DFT results

PBEsol + Landauer transport predicts that the Ti-doped Σ9 (114)[1-10] symmetric tilt grain boundary in bcc Mo (substitutional at Mo site, 2.37 solute atoms/nm²) (remark: the same calculation in r2SCAN missed its lab check on pure metals' clean boundaries; may not be converged) has a specific resistance added to the clean boundary's of -0.020 fΩ m², a specific resistance of 0.819 fΩ m², a mean electron reflection probability of 50.9 % and a Landauer conductance per area of 0.6217 ×10¹⁵ S/m².
PBEsol + Landauer transport gives F at the (11-21)[1-100] symmetric tilt grain boundary in hcp Ru (substitutional at Ru site, 4.77 solute atoms/nm²) (remark: the same calculation in r2SCAN missed its lab check on pure metals' clean boundaries; the solute changed the boundary's structure) a specific resistance added to the clean boundary's of 0.367 fΩ m², a specific resistance of 0.765 fΩ m², a mean electron reflection probability of 54.5 % and a Landauer conductance per area of 0.7123 ×10¹⁵ S/m².